FeAs3O9 in Cc
functional: r2SCAN+U
remark: without LO-TO splitting
ω_max(Γ): 1006 cm-1

GaSO4F in P-1
functional: r2SCAN
remark: without LO-TO splitting
ω_max(Γ): 1205 cm-1